{"formula": "borosilicate glass with four B to 15 Si (modelled as Si30B8O72)", "case": "one He atom, at one cell's bottleneck, in a ring of 8 Si, 3 B and 11 O atoms, centred 1.99 Å from the nearest atom of the undisturbed glass, closest contact He to O 2.34 Å", "xc": "r²SCAN+rVV10", "remark": "not checked against measurements; the glass is a bond-switching model", "gas permeation barrier, taken as the maximum insertion energy along the easiest path through the glass with respect to the free gas [eV]": 0.20, "diffusion activation energy ED (maximum along the most favourable pathway through the glass, measured from the most stable site) [eV]": 0.24, "ZPVE contribution to the permeation energy barrier [eV]": 0.04}
{"formula": "amorphous GeSe", "case": "one H2 molecule, at one cell's bottleneck, in a ring of 9 Ge and 4 Se atoms, centred 1.89 Å from the nearest atom of the undisturbed glass, closest contact H to Ge 2.56 Å", "xc": "r²SCAN+rVV10", "remark": "not checked against measurements; a learned potential made the glass; a lower path may be missing", "gas permeation barrier, taken as the maximum insertion energy along the easiest path through the glass with respect to the free gas [eV]": 0.83, "diffusion activation energy ED (maximum along the most favourable pathway through the glass, measured from the most stable site) [eV]": 0.81, "ZPVE contribution to the permeation energy barrier [eV]": 0.08}
{"formula": "amorphous TiSi2O6", "case": "one CO2 molecule, at one cell's bottleneck, in a ring of 7 Si and 7 O atoms, centred 1.74 Å from the nearest atom of the undisturbed glass, closest contact C to O 2.56 Å", "xc": "r²SCAN on r²SCAN+rVV10 geometries", "remark": "not checked against measurements; a learned potential made the glass; for the intact gas, which may also react with the glass", "gas permeation barrier, taken as the maximum insertion energy along the easiest path through the glass with respect to the free gas [eV]": 1.19, "diffusion activation energy ED (maximum along the most favourable pathway through the glass, measured from the most stable site) [eV]": 1.50}
{"formula": "glassy SnO2", "case": "one Ar atom, at one cell's bottleneck, in a ring of 5 Sn and 5 O atoms, centred 1.1 Å from the nearest atom of the undisturbed glass, closest contact Ar to O 2.54 Å", "xc": "rev-vdW-DF2 on r²SCAN+rVV10 geometries", "remark": "not checked against measurements; a learned potential made the glass; bonds of the glass change; a lower path may be missing", "gas permeation barrier, taken as the maximum insertion energy along the easiest path through the glass with respect to the free gas [eV]": 4.70, "diffusion activation energy ED (maximum along the most favourable pathway through the glass, measured from the most stable site) [eV]": 2.54}
{"formula": "glassy La2Si2O7", "case": "one N2 molecule", "xc": "PBE0-D3(BJ) on r²SCAN+rVV10 geometries", "remark": "not checked against measurements; a learned potential made the glass; in some cells a lower path may be missing, or what the saddle joins is unconfirmed, or the top is approximate, as no saddle converged, or the barrier is only a lower bound for its path, or one of the path's saddles is unconfirmed, so the barrier may be too low", "median Ea for permeation (highest transition state on the easiest route through the glass vs. the free gas, n = 5 cells) [eV]": 2.43}
{"formula": "glassy As2Se3", "case": "one NO molecule", "xc": "r²SCAN on r²SCAN+rVV10 geometries", "remark": "not checked against measurements; a learned potential made the glass; the search can miss sites where the gas takes an electron or reacts; in some cells a lower path may be missing, or what the saddle joins is unconfirmed, or the gas is partly an ion, which semilocal DFT favours, or the gas only turns or shifts at the saddle, or the barrier is only a lower bound for its path", "median Ea for permeation (highest transition state on the easiest route through the glass vs. the free gas, n = 5 cells) [eV]": 0.70, "median migration energy Em of 5 model cells (deepest site to the peak of the lowest-barrier path across the glass) [eV]": 0.79}
{"formula": "glassy Y2O3", "case": "one He atom, at one cell's bottleneck, in a ring of 4 Y and 4 O atoms, centred 2.01 Å from the nearest atom of the undisturbed glass, closest contact He to O 2.20 Å", "xc": "r²SCAN on r²SCAN+rVV10 geometries", "remark": "not checked against measurements; a learned potential made the glass", "gas permeation barrier, taken as the maximum insertion energy along the easiest path through the glass with respect to the free gas [eV]": 0.71, "diffusion activation energy ED (maximum along the most favourable pathway through the glass, measured from the most stable site) [eV]": 0.51}
{"formula": "glassy CaMgSi2O6", "case": "one He atom", "xc": "r²SCAN on r²SCAN+rVV10 geometries", "remark": "not checked against measurements; a learned potential made the glass; in some cells what the saddle joins is unconfirmed, or the barrier is only a lower bound for its path", "median Ea for permeation (highest transition state on the easiest route through the glass vs. the free gas, n = 5 cells) [eV]": 0.92, "median migration energy Em of 5 model cells (deepest site to the peak of the lowest-barrier path across the glass) [eV]": 0.81}
{"formula": "glassy GeSe2", "case": "one H2 molecule, at one cell's bottleneck, centred 2.29 Å from the nearest atom of the undisturbed glass, closest contact H to Se 2.49 Å", "xc": "r²SCAN on r²SCAN+rVV10 geometries", "remark": "not checked against measurements; a learned potential made the glass", "gas permeation barrier, taken as the maximum insertion energy along the easiest path through the glass with respect to the free gas [eV]": 0.50, "diffusion activation energy ED (maximum along the most favourable pathway through the glass, measured from the most stable site) [eV]": 0.54}
{"formula": "glassy GeO2", "case": "one HF molecule, at one cell's bottleneck, centred 1.33 Å from the nearest atom of the undisturbed glass, closest contact H to O 1.31 Å", "xc": "r²SCAN+rVV10", "remark": "not checked against measurements; a learned potential made the glass; the gas reacts beyond the saddle; one of the path's saddles is unconfirmed, so the barrier may be too low", "gas permeation barrier, taken as the maximum insertion energy along the easiest path through the glass with respect to the free gas [eV]": 0.13, "diffusion activation energy ED (maximum along the most favourable pathway through the glass, measured from the most stable site) [eV]": 0.79, "ZPVE contribution to the permeation energy barrier [eV]": 0.05}
{"formula": "glassy LaAlO3", "case": "one Kr atom, at one cell's bottleneck, in a ring of 5 Al and 5 O atoms, centred 1.62 Å from the nearest atom of the undisturbed glass, closest contact Kr to O 2.56 Å", "xc": "r²SCAN+rVV10", "remark": "not checked against measurements; a learned potential made the glass; bonds of the glass change; a lower path may be missing", "gas permeation barrier, taken as the maximum insertion energy along the easiest path through the glass with respect to the free gas [eV]": 4.43, "ZPVE contribution to the permeation energy barrier [eV]": 0.03}
{"formula": "glassy Ga2O3", "case": "one N2 molecule, at one cell's bottleneck, in a ring of 6 Ga and 6 O atoms, centred 1.78 Å from the nearest atom of the undisturbed glass, closest contact N to O 2.30 Å", "xc": "r²SCAN on r²SCAN+rVV10 geometries", "remark": "not checked against measurements; a learned potential made the glass; bonds of the glass change; for the intact gas, which may also react with the glass; one of the path's saddles is unconfirmed, so the barrier may be too low; a lower path may be missing", "gas permeation barrier, taken as the maximum insertion energy along the easiest path through the glass with respect to the free gas [eV]": 4.45, "diffusion activation energy ED (maximum along the most favourable pathway through the glass, measured from the most stable site) [eV]": 3.93}
{"formula": "Si52N56H16 supercell representing Si-rich amorphous SiN:H with 13 at% H", "case": "one Ar atom, at one cell's bottleneck, in a ring of 6 Si and 4 N atoms, centred 1.83 Å from the nearest atom of the undisturbed glass, closest contact Ar to N 2.42 Å", "xc": "PBE0-D3(BJ) on r²SCAN+rVV10 geometries", "remark": "not checked against measurements; the glass is a bond-switching model", "gas permeation barrier, taken as the maximum insertion energy along the easiest path through the glass with respect to the free gas [eV]": 4.80, "diffusion activation energy ED (maximum along the most favourable pathway through the glass, measured from the most stable site) [eV]": 4.89}